DFT results

Ga₂₄ZnCo₁₁ (space group I4/mmm) by r2SCAN => magnetization M 0.0 μ_B/atom
PtLi₃ (space group Fm3̄m) by r2SCAN => magnetization M 0.0 μ_B/atom
HfAgCsSe₃ (space group Cmcm) by r2SCAN+rVV10 => magnetization M 0.0 μ_B/atom
Nb₃SbTe₃ (space group P2₁/m) by r2SCAN+rVV10 => magnetization M 0.0 μ_B/atom
Hf₂ON₂ (space group P1) by r2SCAN => magnetization M 0.0 μ_B/atom
CoPrGe (space group P4/nmm) by r2SCAN (remark: 4f moments left out) => magnetization M 0.0 μ_B/atom
Ba₂CaB₂O₆ (space group C2/m) by r2SCAN => magnetization M 0.0 μ_B/atom
Ta₂MgN₃ (space group P6₃/mcm) by r2SCANh => magnetization M 0.0 μ_B/atom
Ag₃NaO₂ (space group Ibam) by r2SCAN => magnetization M 0.0 μ_B/atom
Al₄CoGd₂Ge₂ (space group I4/mmm) by r2SCAN => magnetization M 0.0 μ_B/atom
Ni6Cd2CN (space group P4/mmm) by r2SCAN => magnetization M 0.0 μ_B/atom
TiScAs (space group I4/mmm) by r2SCAN => magnetization M 0.0 μ_B/atom
Zr₅Sc₂O₁₃ (space group R3) by r2SCAN => magnetization M 0.0 μ_B/atom
AuHf (space group P4/nmm) by r2SCAN => magnetization M 0.0 μ_B/atom
Sn₇Rh₃ (space group Im3̄m) by r2SCAN => magnetization M 0.0 μ_B/atom
Hg4BeSe5 (space group I-4) by r2SCANh => magnetization M 0.0 μ_B/atom
ZnHf₂₄Ge₁₅ (space group Imm2) by r2SCAN => magnetization M 0.0 μ_B/atom
AuCsSe₂ (space group P4/mbm) by r2SCAN => magnetization M 0.0 μ_B/atom
In₈Ba₈O₁₉ (space group Cm) by HSE06 => magnetization M 0.0 μ_B/atom
DySeF (space group P4/nmm) by HSE06+D3 (remark: 4f moments left out) => magnetization M 0.0 μ_B/atom
TiTe₃ (space group P2₁/m) by vdW-DF3-opt2 => magnetization M 0.0 μ_B/atom
PbBe₂SiP₄ (space group I4̄) by r2SCAN+rVV10 => magnetization M 0.0 μ_B/atom
Mg₃Sc₄ (space group I4/mmm) by r2SCAN+rVV10 (remark: the magnetic order is undecided) => magnetization M 0.0 μ_B/atom
tetragonal LaC₂ by r2SCAN => magnetization M 0.0 μ_B/atom